crystal; case; method; remark; result
PhSH adsorbed on α-cristobalite SiO2(101) with 2.4 OSiMe3 and 2.4 OH per nm²; molecular adsorbate, areal density 0.61 nm⁻²; r2SCAN+rVV10; "distant slab atoms move, so it may depend on the cell's size; one of several forms of this termination"; "deformation energy of the surface 0.10 eV; adsorbate preparation energy 0.03 eV; ΔE_int of the deformed adsorbate and slab -0.80 eV; E_ads,nl (nonlocal dispersion part of the adsorption energy) -0.40 eV"
HCHO on an otherwise clean W(110) surface; molecular adsorbate, areal density 0.88 nm⁻²; r2SCAN+rVV10; -; "deformation energy of the surface 0.18 eV; adsorbate preparation energy 2.84 eV; ΔE_int of the deformed adsorbate and slab -5.85 eV; E_ads,nl (nonlocal dispersion part of the adsorption energy) -0.27 eV; ΔZPE_ads 0.04 eV; largest harmonic wavenumber of the adsorbed species 3038 cm-1"
Si₂H₆ adsorption complex on hydroxylated m-HfO₂(-111) (2.3 terminal OH/nm², 2.3 bridging OH/nm², 2.3 H₂O/nm²); molecular adsorbate, areal density 0.76 nm⁻²; r2SCAN+rVV10; -; "deformation energy of the surface 0.03 eV; adsorbate preparation energy 0.02 eV; ΔE_int of the deformed adsorbate and slab -0.58 eV; E_ads,nl (nonlocal dispersion part of the adsorption energy) -0.31 eV"
Sn(acac)2 on hydroxylated α-Al₂O₃(0001) (15.3 bridging OH/nm²); molecular adsorbate, areal density 0.73 nm⁻²; r2SCAN+rVV10; -; "deformation energy of the surface 0.18 eV; adsorbate preparation energy 0.24 eV; ΔE_int of the deformed adsorbate and slab -1.85 eV; E_ads,nl (nonlocal dispersion part of the adsorption energy) -0.75 eV"
SiMe3Cl adsorbed on bare anatase TiO2(101); molecular adsorbate, areal density 0.86 nm⁻²; r2SCAN+rVV10; at best metastable, as a reacted form is lower in r2SCAN+rVV10; "deformation energy of the surface 0.07 eV; adsorbate preparation energy 0.10 eV; ΔE_int of the deformed adsorbate and slab -0.92 eV; E_ads,nl (nonlocal dispersion part of the adsorption energy) -0.38 eV"
atomic O adsorbed on bare wurtzite ZnO(10-10); coverage of 0.75 × 10¹⁴ cm⁻²; r2SCAN+rVV10; a bond of the surface opens; "deformation energy of the surface 1.14 eV; ΔE_int of the deformed adsorbate and slab -2.95 eV; E_ads,nl (nonlocal dispersion part of the adsorption energy) -0.07 eV; ΔZPE_ads 0.08 eV; largest harmonic wavenumber of the adsorbed species 845 cm-1"
AlCl₃ adsorbed on TiN(111) with F occupying all sites of the next N layer; molecular adsorbate, areal density 1.08 nm⁻²; r2SCAN+rVV10; "an idealized termination; at best metastable, as a reacted form is lower in r2SCAN+rVV10"; "deformation energy of the surface 0.30 eV; adsorbate preparation energy 0.25 eV; ΔE_int of the deformed adsorbate and slab -1.34 eV; E_ads,nl (nonlocal dispersion part of the adsorption energy) -0.36 eV; ΔZPE_ads 0.03 eV; largest harmonic wavenumber of the adsorbed species 578 cm-1"
SiH2(NHtBu)2 adsorbed on β-Si3N4(0001) with 6.0 F and 6.0 NH per nm²; coverage 0.67 per nm², intact; r2SCAN+rVV10; -; "deformation energy of the surface 0.02 eV; adsorbate preparation energy 0.03 eV; ΔE_int of the deformed adsorbate and slab -0.76 eV; E_ads,nl (nonlocal dispersion part of the adsorption energy) -0.51 eV"
SiCl₄/(2×2)-O/Ru(0001) with a quarter monolayer of hcp-site O; molecular adsorbate, areal density 0.99 nm⁻²; r2SCAN+rVV10; at best metastable, as a reacted form is lower in r2SCAN+rVV10; "deformation energy of the surface 0.02 eV; adsorbate preparation energy 0.05 eV; ΔE_int of the deformed adsorbate and slab -0.86 eV; E_ads,nl (nonlocal dispersion part of the adsorption energy) -0.49 eV; ΔZPE_ads 0.01 eV; largest harmonic wavenumber of the adsorbed species 623 cm-1"
PH₃ on hydroxylated bixbyite Y₂O₃(111) with 3.1 bridging OH per nm²; molecular adsorbate, areal density 0.52 nm⁻²; r2SCAN+rVV10; -; "deformation energy of the surface 0.02 eV; adsorbate preparation energy 0.01 eV; ΔE_int of the deformed adsorbate and slab -0.51 eV; E_ads,nl (nonlocal dispersion part of the adsorption energy) -0.17 eV; ΔZPE_ads 0.05 eV; largest harmonic wavenumber of the adsorbed species 2433 cm-1"
SiH₃(NiPr₂) on a clean silicon (100) surface, p(2×2) reconstruction with asymmetric (buckled) dimers; molecular adsorbate, areal density 0.85 nm⁻²; r2SCAN+rVV10; at best metastable, as a reacted form is lower in r2SCAN+rVV10; "deformation energy of the surface 0.11 eV; adsorbate preparation energy 0.25 eV; ΔE_int of the deformed adsorbate and slab -1.51 eV; E_ads,nl (nonlocal dispersion part of the adsorption energy) -0.41 eV"
N₂O on a clean germanium (100) surface, p(2×2) reconstruction with asymmetric (buckled) dimers; molecular adsorbate, areal density 0.78 nm⁻²; r2SCAN+rVV10; at best metastable, as a reacted form is lower in r2SCAN+rVV10; "deformation energy of the surface 0.00 eV; adsorbate preparation energy 0.00 eV; ΔE_int of the deformed adsorbate and slab -0.27 eV; E_ads,nl (nonlocal dispersion part of the adsorption energy) -0.14 eV; ΔZPE_ads 0.01 eV; largest harmonic wavenumber of the adsorbed species 2329 cm-1"
HNMe2 adsorbed on bare rutile SnO2(110); molecular adsorbate, areal density 0.78 nm⁻²; r2SCAN+rVV10; -; "deformation energy of the surface 0.33 eV; adsorbate preparation energy 0.08 eV; ΔE_int of the deformed adsorbate and slab -2.80 eV; E_ads,nl (nonlocal dispersion part of the adsorption energy) -0.36 eV"
AlMe2(OiPr) adsorbed on fluorinated β-Ga2O3(010), with 2.9 terminal F and 8.7 bridging F per nm²; molecular adsorbate, areal density 0.73 nm⁻²; r2SCAN+rVV10; "the surface is metastable, as it has a lower form; at best metastable, as a reacted form is lower in r2SCAN+rVV10; a bond of the surface opens"; "deformation energy of the surface 1.83 eV; adsorbate preparation energy 0.89 eV; ΔE_int of the deformed adsorbate and slab -6.08 eV; E_ads,nl (nonlocal dispersion part of the adsorption energy) -0.65 eV"
PhEt adsorbed on bare Cu(111); molecular adsorbate, areal density 0.67 nm⁻²; r2SCAN+rVV10; -; "deformation energy of the surface 0.03 eV; adsorbate preparation energy 0.06 eV; ΔE_int of the deformed adsorbate and slab -1.14 eV; E_ads,nl (nonlocal dispersion part of the adsorption energy) -0.65 eV"
Si2Cl6 adsorbed on Ir(111), with a quarter layer of O in fcc hollows (2×2); coverage 0.98 per nm², intact; r2SCAN+rVV10; at best metastable, as a reacted form is lower in r2SCAN+rVV10; "deformation energy of the surface 0.04 eV; adsorbate preparation energy 0.17 eV; ΔE_int of the deformed adsorbate and slab -1.19 eV; E_ads,nl (nonlocal dispersion part of the adsorption energy) -0.78 eV"
H2S adsorbed on hydroxylated monoclinic ZrO2(-111), with 2.3 terminal OH, 2.3 bridging OH and 2.3 H2O per nm²; coverage 0.75 per nm², intact; r2SCAN+rVV10; -; "deformation energy of the surface 0.11 eV; adsorbate preparation energy 0.00 eV; ΔE_int of the deformed adsorbate and slab -0.79 eV; E_ads,nl (nonlocal dispersion part of the adsorption energy) -0.19 eV; ΔZPE_ads 0.08 eV; largest harmonic wavenumber of the adsorbed species 2681 cm-1"
TiCl₄ adsorbed on Si₀.₅Ge₀.₅(100) with OH on the Si and H on the Ge of each dimer, on alternate sides of the row; molecular adsorbate, areal density 0.82 nm⁻²; r2SCAN+rVV10; one random arrangement of the alloy; "deformation energy of the surface 0.14 eV; adsorbate preparation energy 0.46 eV; ΔE_int of the deformed adsorbate and slab -1.49 eV; E_ads,nl (nonlocal dispersion part of the adsorption energy) -0.38 eV; ΔZPE_ads 0.02 eV; largest harmonic wavenumber of the adsorbed species 462 cm-1"
octafluorocyclobutane adsorbed on amorphous InGaZnO4 with 6.9 OH per nm²; molecular adsorbate, areal density 0.86 nm⁻²; r2SCAN+rVV10; "one small patch, and a learned potential made the glass; the surface is metastable, as it has a lower form"; "deformation energy of the surface 0.01 eV; adsorbate preparation energy 0.01 eV; ΔE_int of the deformed adsorbate and slab -0.60 eV; E_ads,nl (nonlocal dispersion part of the adsorption energy) -0.33 eV"
HfCp2Me2 adsorbed on bare Mo(110); molecular adsorbate, areal density 0.89 nm⁻²; r2SCAN+rVV10; "partly dissociated, with a bond stretched by over 18%; at best metastable, as a reacted form is lower in r2SCAN+rVV10"; "deformation energy of the surface 0.31 eV; adsorbate preparation energy 7.15 eV; ΔE_int of the deformed adsorbate and slab -10.24 eV; E_ads,nl (nonlocal dispersion part of the adsorption energy) -1.28 eV"
Cl₂ on clean GaN(10-10); molecular adsorbate, areal density 1.01 nm⁻²; r2SCAN+rVV10; at best metastable, as a reacted form is lower in r2SCAN+rVV10; "deformation energy of the surface 0.12 eV; adsorbate preparation energy 0.34 eV; ΔE_int of the deformed adsorbate and slab -1.37 eV; E_ads,nl (nonlocal dispersion part of the adsorption energy) -0.17 eV; ΔZPE_ads 0.02 eV; largest harmonic wavenumber of the adsorbed species 355 cm-1"